Computed values

With r²SCAN, we obtain for MgCo$_2$Sn$_2$ in Pmmn a calculated bandgap energy of 0.0 eV.

Calculations on Ag$_3$Zn$_2$Ga in Cmcm with r²SCAN yield a mean Bader basin volume V$_{Bader}$ of Ag of 18.0 Å^3, a mean Bader basin volume V$_{Bader}$ of Zn of 14.5 Å^3 and a mean Bader basin volume V$_{Bader}$ of Ga of 15.7 Å^3.